Computed values

PBEsol gives Ga3InAs4 strained by +0% and capped with MgZnSe2, cation layer first a barrier strain magnitude of 0.315 %.